## Ni3Si (space group Pm-3m), vacancy-mediated Au diffusion, at a Ni lattice site with a paired Ni vacancy, rich limits bounded by the pure elements or by spontaneously forming vacancies, no competing compounds included
RPBE on r2SCAN geometries results
remark: the same calculation in r2SCAN missed its lab check; an upper bound; diffusion in real samples may be far faster
activation energy of diffusion with equilibrium vacancies (Ni-rich): 2.20 eV
activation energy of diffusion with equilibrium vacancies (Si-rich): 1.63 eV

## ZrB2 (space group P6/mmm), vacancy-mediated K diffusion, at a Zr lattice site with a paired Zr vacancy, rich limits bounded by the pure elements or by spontaneously forming vacancies, no competing compounds included
optB86b-vdW on r2SCAN geometries results
remark: the same calculation in r2SCAN missed its lab check; may not be converged with the cell's size; diffusion in real samples may be far faster
activation energy of diffusion with equilibrium vacancies (Zr-rich): 10.66 eV
activation energy of diffusion with equilibrium vacancies (B-rich): 7.50 eV

## Ti2AlC (space group P63/mmc), Sn migration by the vacancy mechanism, on Al's site, paired with a vacancy of Al
optB86b-vdW on r2SCAN geometries results
remark: the same calculation in r2SCAN missed its lab check; diffusion in real samples may be far faster
activation energy of diffusion with equilibrium vacancies (against bulk Al): 3.68 eV

## TiSi (space group Pnma), vacancy-mediated Rh diffusion, Ti-site substitution plus Ti vacancy, b < c < a cell convention, element-rich limits at the elemental phases or spontaneous vacancy onset, ignoring other compounds
RPBE on r2SCAN geometries results
remark: the same calculation in r2SCAN missed its lab check; diffusion in real samples may be far faster
activation energy of diffusion with equilibrium vacancies (Ti-rich): 5.71 eV
activation energy of diffusion with equilibrium vacancies (Si-rich): 4.24 eV

## RuTi (space group Pm-3m), Ir migration by the vacancy mechanism, on Ru's site, paired with a vacancy of Ru, rich limits set by the pure elements or spontaneous vacancies, ignoring other compounds
RPBE on r2SCAN geometries results
remark: the same calculation in r2SCAN missed its lab check; an upper bound; diffusion in real samples may be far faster
activation energy of diffusion with equilibrium vacancies (Ru-rich): 6.72 eV
activation energy of diffusion with equilibrium vacancies (Ti-rich): 5.24 eV

## Mo3Si (space group Pm-3n), Re migration by the vacancy mechanism, on Mo's site, paired with a vacancy of Mo, rich limits set by the pure elements or spontaneous vacancies, ignoring other compounds
optB86b-vdW on r2SCAN geometries results
remark: the same calculation in r2SCAN missed its lab check; diffusion in real samples may be far faster
activation energy of diffusion with equilibrium vacancies (Mo-rich): 4.88 eV
activation energy of diffusion with equilibrium vacancies (Si-rich): 4.48 eV

## ScAl (space group Pm-3m), vacancy-mediated Pd diffusion, at a Sc lattice site with a paired Sc vacancy, rich limits bounded by the pure elements or by spontaneously forming vacancies, no competing compounds included
RPBE on r2SCAN geometries results
remark: the same calculation in r2SCAN missed its lab check; the whole cell distorts, so it may depend on the cell's size; may not be converged with the cell's size; an upper bound; diffusion in real samples may be far faster
activation energy of diffusion with equilibrium vacancies (Sc-rich): 2.38 eV
activation energy of diffusion with equilibrium vacancies (Al-rich): 1.52 eV

## TiC (space group Fm-3m), Pd migration by the vacancy mechanism, on C's site, paired with a vacancy of C, rich limits set by the pure elements or spontaneous vacancies, ignoring other compounds
optB86b-vdW on r2SCAN geometries results
remark: the same calculation in r2SCAN missed its lab check; diffusion in real samples may be far faster
activation energy of diffusion with equilibrium vacancies (Ti-rich): 2.58 eV
activation energy of diffusion with equilibrium vacancies (C-rich): 3.45 eV